Nb (Im-3m), in tension along [111], other stresses relaxed; r2SCAN; bond length d of the most stretched Nb–Nb pair at a tensile strain of 0% 2.861 Å; bond length d of the most stretched Nb–Nb pair at a tensile strain of 1% 2.889 Å; bond length d of the most stretched Nb–Nb pair at a tensile strain of 2.5% 2.932 Å; bond length d of the most stretched Nb–Nb pair at a tensile strain of 3.8% 2.968 Å; bond length d of the most stretched Nb–Nb pair at a tensile strain of 4.4% 2.986 Å; bond length d of the most stretched Nb–Nb pair at a tensile strain of 5% 3.004 Å